Simulation summary

A Cl atom (bonded to 2 Ga of the surface) of reacted Si2Cl6 (split into Cl4Si2 (on Ga and N) and 2 × Cl (on Ga)) on GaN(101̄0) (clean surface) (adsorption density 1.01 nm⁻²) was studied in r²SCAN+rVV10 (remark: other products may be lower), where its closest Cl–Ga contact distance to the surface equals 2.43 angstrom, its longest adsorbate–surface Cl–Ga bond equals 2.53 angstrom and its height above the topmost non-hydrogen atom of the adsorbate-free surface equals 1.8 angstrom.